[LAK on r²SCAN geometries] low-density a-InGaZnO4 model with ρ = 5.53 g·cm⁻³, In atom (bonded to 5 O; 3.73 Å from the defect) at interstitial H (charge -1; as H on metal; nearest metals Zn at 1.6 Å, Zn at 1.7 Å, Zn at 2.5 Å, Zn at 2.9 Å and Zn at 3.1 Å) (remark: such values missed their lab check, which had only other elements; a learned potential made the glass; usually not the lowest form at this charge; includes a lasting rearrangement of the glass): ¹¹⁵In quadrupolar coupling constant C_Q = 281 MHz